First-principles data

Formula  Space group  System  Theory  Remark  Result
ScZr2Al  P4/mmm  -  WC  -  density of states within about 0.4 eV of the Fermi energy 0.984 states/eV per atom
Ti4Cu2O  Fd-3m  Sn substituting for Ti (16-fold site), 1 in 16  DFT-r2SCAN  -  density of states within about 0.4 eV of the Fermi energy 0.649 states/eV per atom; spin polarisation of the electronic states near the Fermi level -4.46 %; total magnetic moment per cell 1.089 μB; largest on-site spin moment 0.478 μB
Ta$_3$NiS$_6$  P6$_3$22, #182  -  DFT-r2SCAN  -  density of states within about 0.4 eV of the Fermi energy 0.358 states/eV per atom; spin polarisation of the electronic states near the Fermi level 7.66 %; largest on-site spin moment 1.173 μB
ordered Sn$_{0.25}$Ge$_{0.6875}$Si$_{0.0625}$  P3m1, #156  neutral germanium antisite on the tin site (site 1 of 4), 48-atom host supercell  DFT (LDA)  -  density of states within about 0.4 eV of the Fermi energy 0.150 states/eV per atom
Ag$_4$SnBi  F$\bar{4}$3m, #216  indium dopant on a bismuth site, 1-in-4 replacement  DFT-r2SCAN  -  density of states within about 0.4 eV of the Fermi energy 0.316 states/eV per atom
Zr$_3$Zn$_3$N  Fd$\bar{3}$m, #227  gold dopant on a zinc site (12-fold site), 1-in-12 replacement  DFT-HSE06  -  density of states within about 0.4 eV of the Fermi energy 0.527 states/eV per atom
Hf$_2$TaS$_4$Se$_2$  P$\bar{3}$m1, #164  tellurium dopant on a sulfur site (site 1 of 2), 25% Te doping  HSE06+D3(BJ)  -  density of states within about 0.4 eV of the Fermi energy 0.280 states/eV per atom
Pt$_5$P$_2$  C2/c, #15  nickel dopant on a platinum site (site 3 of 3), 10% Ni doping  r²SCAN+SOC  -  density of states within about 0.4 eV of the Fermi energy 0.433 states/eV per atom
Ba$_2$Mg$_2$Au$_2$SiGe$_3$  C2, #5  -  DFT-PBEsol  doubtful: it relaxed to a cell whose proportions differ from the given one's by over 8%  density of states within about 0.4 eV of the Fermi energy 0.277 states/eV per atom; energy relative to the composition-weighted average of BaMgAuSi$_2$ and BaMgAuGe$_2$ in their I$\bar{4}$m2 forms -1.190 meV per atom
MgScAu  P-62m  Zn substituting for Au (next to 3 Mg and 6 Sc), 1 in 9  DFT-HSE06  -  density of states within about 0.4 eV of the Fermi energy 0.644 states/eV per atom
LaYNiCu  Amm2, #38  neutral nickel antisite on the copper site, 24-atom host supercell  DFT-HSE06  -  density of states within about 0.4 eV of the Fermi energy 0.659 states/eV per atom
Ni$_3$Zn$_3$Ga  R$\bar{3}$m, #166  -  SCAN+rVV10  -  density of states within about 0.4 eV of the Fermi energy 0.434 states/eV per atom
rhombohedral manganese gold nitride (Mn2AuN)  R-3m  neutral Mn-site vacancy, 28 atoms/cell  DFT-PBEsol  -  density of states within about 0.4 eV of the Fermi energy 0.628 states/eV per atom; spin polarisation of the electronic states near the Fermi level -32.15 %; total magnetic moment per cell 27.98 μB; largest on-site spin moment 2.281 μB
PtTe  R$\bar{3}$m, #166  magnesium dopant on a platinum site, 12.5% Mg doping  rVV10  -  density of states within about 0.4 eV of the Fermi energy 0.552 states/eV per atom
TiV$_2$NbO$_8$  Cmm2, #35  tungsten dopant on a niobium site, 1-in-4 replacement  DFT-r2SCAN  -  density of states within about 0.4 eV of the Fermi energy 0.260 states/eV per atom; spin polarisation of the electronic states near the Fermi level 99.32 %; total magnetic moment per cell 13 μB; largest on-site spin moment 1.501 μB
GaAl$_6$P$_3$As$_4$  C2/m, #12  beryllium dopant on an aluminum site (next to 5 As and 1 P), 1-in-18 replacement  HISS  -  density of states within about 0.4 eV of the Fermi energy 0.286 states/eV per atom